First-principles data

PBEsol+DMFT gives a neutral Ga vacancy in MnFeGa (I4mm) (27-atom cell) a largest long-lived d-shell local moment in the paramagnetic state of 0.791 μB and a largest instantaneous d-electron local moment of 2.228 μB. PBEsol+DMFT gives CaFe2BiO6 (R3) a largest long-lived d-shell local moment in the paramagnetic state of 4.226 μB and a largest instantaneous d-electron local moment of 4.324 μB.